Calculated properties

We ran r²SCAN on TaAuZn (P4/nmm, tetragonal) (remark: metallic, and in good metals electrons carry most of the heat) and found that its bulk over shear modulus is 3.47, its longitudinal sound speed is 3.82 km/s, its transverse sound speed is 1.74 km/s, its mean sound speed is 1.97 km/s, its Debye temperature is 230 K and its minimum lattice thermal conductivity is 0.63 W/(m K).
When Ag3(PF6)Br2 (C2/m, monoclinic) is calculated with r²SCAN, the bulk over shear modulus is 3.36, the longitudinal sound speed is 2.53 km/s, the transverse sound speed is 1.17 km/s, the mean sound speed is 1.32 km/s, the Debye temperature is 151 K and the minimum lattice thermal conductivity is 0.40 W/(m K).
When LaY2Rh9 (R-3m, rhombohedral) is calculated with r²SCAN (remark: metallic, and in good metals electrons carry most of the heat), the bulk over shear modulus is 3.51, the longitudinal sound speed is 4.93 km/s, the transverse sound speed is 2.24 km/s, the mean sound speed is 2.53 km/s, the Debye temperature is 290 K and the minimum lattice thermal conductivity is 0.78 W/(m K).
We ran r²SCAN+rVV10 on Cs2AsH (Cmcm, orthorhombic) and found that its bulk over shear modulus is 2.95, its longitudinal sound speed is 2.14 km/s, its transverse sound speed is 1.03 km/s, its mean sound speed is 1.16 km/s, its Debye temperature is 101 K and its minimum lattice thermal conductivity is 0.20 W/(m K).
When EuIn2 (P6_3/mmc, hexagonal) is calculated with r²SCAN (remark: metallic, and in good metals electrons carry most of the heat), the bulk over shear modulus is 1.28, the longitudinal sound speed is 3.47 km/s, the transverse sound speed is 2.15 km/s, the mean sound speed is 2.37 km/s, the Debye temperature is 232 K and the minimum lattice thermal conductivity is 0.47 W/(m K).
When orthorhombic Sr2Si (Pnma) is calculated with r²SCAN, the bulk over shear modulus is 1.64, the longitudinal sound speed is 4.06 km/s, the transverse sound speed is 2.35 km/s, the mean sound speed is 2.61 km/s, the Debye temperature is 242 K and the minimum lattice thermal conductivity is 0.47 W/(m K).
We ran r²SCAN on TiV4W5 (P4/mmm) (remark: metallic, and in good metals electrons carry most of the heat) and found that its bulk over shear modulus is 4.75, its longitudinal sound speed is 4.84 km/s, its transverse sound speed is 1.96 km/s, its mean sound speed is 2.22 km/s, its Debye temperature is 270 K and its minimum lattice thermal conductivity is 0.81 W/(m K).
We ran r²SCAN on MgFeB4 (Pbam) (remark: metallic, and in good metals electrons carry most of the heat) and found that its bulk over shear modulus is 1.22, its longitudinal sound speed is 10.4 km/s, its transverse sound speed is 6.49 km/s, its mean sound speed is 7.14 km/s, its Debye temperature is 1043 K and its minimum lattice thermal conductivity is 3.1 W/(m K).